zinc-blende ZnSe (space group F-43m), vacancy of Zn next to interstitial H, charge -1, C3v symmetry by RPBE at r²SCAN's lattice -> defect bond length d_H-Se from a single-k-point calculation in the 64-site supercell 1.494 Å